Crystal  Symmetry  Theory  DOS(E_F) [per eV per atom]
V6Mn5Fe  No. 71  DFT (r2SCAN)  0.61